DFT results

At the PBE level, V substituting for Ge in GeSi2N4 (I-42d) (1 in 4) shows a M_tot per cell of 1 μB and a largest local spin magnetic moment μ_spin of 0.934 μB.
According to HSE03, a (11-20) slab of GeC5 (P3m1, no. 156) (film 5.5 angstroms in thickness) (remark: doubtful: the gap is so narrow that the bands may be crossed or inverted) has a theoretical Eg (direct) of 0.268 eV.
According to MACE-MPA-0 (machine-learned potential), V(O)^0 in YZnAsO (P4/nmm, no. 129) (32-atom supercell, referenced to the pure elements) has a defect formation enthalpy ΔHf of 5.8 eV.
At the PBEsol level, Al6Sb2PAs3 (P31m) shows a density ρ of 3.747 g/cm3, a mean nearest-neighbour (NN) spacing of 2.457 Å, a length of lattice vector a of 7.089 Å, a c lattice constant of 6.732 Å, an avg. distance from P to its 4 NNs of 2.366 Å and an avg. distance from Sb to its 4 NNs of 2.636 Å.
At the r2SCAN level, RuSi2 (Fm-3m) shows an atomic volume of 15 A^3/atom.
According to r2SCAN+rVV10, an atomically thin sheet of 2H-tin disulfide (P-3m1, no. 164) (1L) has an electron affinity of 5.2 eV. When SnS2 (P-3m1) is measured, the electron affinity is 4.16 eV (single crystal, 300 K, slight surface contamination, possible band bending, XPS and IPES).
At the r2SCAN0 level, BaSrZrTiO6 (F-43m, no. 216) shows a theoretical bandgap of 4.9 eV.
At the LDA level, AlSi2TaO8 (I-4m2, no. 119) shows a static k value of 55.